{"compound": "La5YSe6", "space_group": "C2/m", "method": "r2SCAN+rVV10", "permittivity at 633 nm (ε1)": -1.8, "permittivity at 633 nm (ε2)": 2.6}
{"compound": "Y8Ge3SeS4", "space_group": "#166", "method": "r²SCAN", "permittivity at 633 nm (ε1)": 5.0, "permittivity at 633 nm (ε2)": 8.8}
{"compound": "TaNb6Rh2", "space_group": "C2/m", "method": "r²SCAN", "permittivity at 633 nm (ε1)": -16, "permittivity at 633 nm (ε2)": 32}
{"compound": "Sr2LaAl2O7", "space_group": "I4/mmm", "method": "r²SCAN", "permittivity at 633 nm (ε1)": 1.5, "permittivity at 633 nm (ε2)": 0.77}
{"compound": "Nb2CoPd", "space_group": "#123", "method": "r²SCAN", "permittivity at 633 nm (ε1)": -8.4, "permittivity at 633 nm (ε2)": 27}
{"compound": "Sc2Al", "space_group": "#194", "method": "r²SCAN", "permittivity at 633 nm (ε1)": -2.0, "permittivity at 633 nm (ε2)": 14}
{"compound": "SrSn", "space_group": "#63", "method": "r²SCAN", "permittivity at 633 nm (ε1)": 12, "permittivity at 633 nm (ε2)": 19}
{"compound": "La7Ru2Ga2", "space_group": "Imm2", "method": "r²SCAN", "permittivity at 633 nm (ε1)": -1.3, "permittivity at 633 nm (ε2)": 27}
{"compound": "Rh5PtZn6", "space_group": "#65", "method": "r²SCAN", "permittivity at 633 nm (ε1)": -1.1, "permittivity at 633 nm (ε2)": 15}
{"compound": "Ba2MgAg4Zn3", "space_group": "P-4m2", "method": "r²SCAN", "permittivity at 633 nm (ε1)": -14, "permittivity at 633 nm (ε2)": 15}
{"compound": "Zr3Pd2Al7", "space_group": "R-3m", "method": "r²SCAN", "permittivity at 633 nm (ε1)": 4.3, "permittivity at 633 nm (ε2)": 23}
{"compound": "ZrAgAu", "space_group": "#44", "method": "r²SCAN", "permittivity at 633 nm (ε1)": 4.4, "permittivity at 633 nm (ε2)": 24}
{"compound": "U4Al7Si5", "space_group": "I4/mmm", "method": "r²SCAN", "permittivity at 633 nm (ε1)": -3.8, "permittivity at 633 nm (ε2)": 23}
{"compound": "V2RhIr9", "space_group": "#123", "method": "r²SCAN", "permittivity at 633 nm (ε1)": -13, "permittivity at 633 nm (ε2)": 44}
{"compound": "CaAu4ZnIn2", "space_group": "#166", "method": "r²SCAN", "permittivity at 633 nm (ε1)": -12, "permittivity at 633 nm (ε2)": 24}
{"compound": "ZnAlCr4S8", "space_group": "#216", "method": "r²SCAN", "permittivity at 633 nm (ε1)": 8.9, "permittivity at 633 nm (ε2)": 2.0}